Simulation summary

[transition-state theory on rev-vdW-DF2//r2SCAN+rVV10] bare (100) face of TiN, reaction AlHMe2 → C2H6Al* + H* (by C-H scission, on the surface's metal atoms; AlHMe2 = hydridodimethylaluminium) at a full inhibitor layer of butanethiol (bound by BuSH → C4H9S* + ½ H2; 5.6 per nm²), less one molecule per cell,, 1.78 nm² supercell, gas pressure 10 Pa (remark: not checked against measurements; from a constrained structure, not a true saddle; other bonds change too; the inhibitors move aside, over an unknown barrier; the reference layer relaxed to a lower form; with estimated vibrations): log10(k_rev/s⁻¹) at 250 °C = 12.2